| Crystal | Space group | Functional | γ_min for Γ-point modes with ω > 50 cm⁻¹ | Grüneisen parameter γ of the highest Γ-point mode | Slope of wavenumber versus pressure for the highest mode at the Brillouin zone centre [cm⁻¹ per GPa] | Frequency of the highest optical mode at q = 0 neglecting LO–TO splitting [1/cm] | Pressure-induced shift rate of the highest-frequency Raman peak [cm⁻¹ per GPa] | Bulk modulus under hydrostatic pressure [GPa] |
|---|---|---|---|---|---|---|---|---|
| RuSi4P4 | P1, No. 1 | r2SCAN | 0.02 | 0.98 | 4.01 | 525 | 4.01 | 129 |
| Ni2HfSi3 | I4/mmm, No. 139 | r2SCAN | 0.40 | 2.21 | 8.12 | 510 | 8.12 | 139 |
| Pt5BaGe2 | Immm, No. 71 | r2SCAN | 1.54 | 1.83 | 3.22 | 250 | 3.22 | 142 |